{"compound": "α-cristobalite SiO2(101) surface with 4.9 single silanol groups/nm²", "system": "reaction B-O-H* + Ti(OMe)4 → B-O-Ti(OMe)3* + MeOH (next cycle's ligand exchange; following O-H* + BCl3 → O-BCl2* + HCl and then O-BCl2* + H2O → O-BCl(OH)* + HCl and then O-BCl(OH)* + H2O → O-B(OH)2* + HCl; the grafted B is bonded to one O of the surface), cell area 1.63 nm²", "method": "transition-state theory on HSE06-D3(BJ)//r2SCAN+rVV10", "remark": "r2SCAN+rVV10 missed its lab check on barriers; the products lie above the transition state", "log10 of the rate constant of crossing the barrier in s⁻¹ (from the adsorbed state, 100 °C)": 5.7, "log10 of the rate constant of crossing the barrier in s⁻¹ (from the adsorbed state, 200 °C)": 7.1, "log10 of the rate constant of crossing the barrier in s⁻¹ (from the adsorbed state, 300 °C)": 8.1, "log10 of the rate constant of crossing the barrier in s⁻¹ (from the adsorbed state, 400 °C)": 8.7}